{"formula": "transfer of one hydrogen atom from CH₃OH* to the surface, leaving CH₂OH*, on Ir(111) initially covered with 1.9 Cp rings/nm²", "case": "1.61 nm² surface supercell", "xc": "harmonic transition-state theory on optB88-vdW//rev-vdW-DF2", "remark": "the same calculation in rev-vdW-DF2 missed its lab check on clean surfaces' barriers; the layer has a lower arrangement that the search missed; any barrier to entering the layer is left out", "log10 γ (reaction probability per gas-phase collision with the surface, no blocking by the layer, 300 °C)": -5.1}
{"formula": "scission of SiH₃N(CH₃)₂* into N(CH₃)₂* and SiH₃* on Si-terminated MoSi₂ (112) in its tetragonal form, precovered with 19.4 Mo atoms per nm²", "case": "1.24 nm² surface supercell", "xc": "harmonic transition-state theory on rev-vdW-DF2", "remark": "this method missed its lab check on clean surfaces' barriers; the barrier may be too high, as the path starts above the reactants' lowest state; the surface itself rearranges; the layer rearranges into a higher form than its reference, and a lower one may exist; may be too fast, as any rise to the separated fragments isn't counted", "log10 of the reactive sticking coefficient at 300 °C": 0.0}